HfTiVSe6, neutral Se vacancy (next to 2 Hf and 1 Ti) in a sheet, 27-atom cell, from the pure elements
functional: DFT (r2SCAN)
energy of formation: 1.55 eV